DFT results

YCuMgTe3 in P21/m, monoclinic was studied in HSE06 with spin–orbit coupling, where its relaxation-time-normalized electrical conductivity of the undoped crystal at 600 K equals 0.00082 ×10¹⁸ per Ω m s and its relaxation-time-normalized electrical conductivity of the undoped crystal at 900 K equals 0.025 ×10¹⁸ per Ω m s.